Calculated properties

A Ga atom (neighbours O at 1.83, 1.85 and 1.92 Å; H at 1.61 Å; nearest metal In at 2.90 Å; 1.61 Å from the defect) at interstitial H (charge -1; as H on metal; nearest metals Ga at 1.6 Å, In at 2.2 Å, Zn at 3.5 Å, Zn at 3.8 Å and In at 4.0 Å) in amorphous InGaZnO4 of low density (4.75 g/cm³) was studied in LAK on r²SCAN geometries (remark: such values missed their lab check; a learned potential made the glass; usually not the lowest form at this charge), where its quadrupole coupling C_Q of ⁷¹Ga equals 13.9 MHz and its field-gradient asymmetry η equals 0.72.